Simulation summary

- amorphous InGaZnO4 generated with a cooling rate of 3 K/ps, O atom (bonded to 1 In, 1 Ga and 2 Zn; 2.93 Å from the defect) at an O vacancy holding one H (charge +1; as H on metal; the missing O was bonded to 2 In, 1 Ga and 1 Zn; nearest metals Ga at 1.6 Å, Zn at 2.0 Å, In at 2.2 Å, In at 2.6 Å and Zn at 3.3 Å): HSE06 on r2SCAN geometries (remark: such values missed their lab check; a learned potential made the glass) quadrupole coupling C_Q of ¹⁷O -3.92 MHz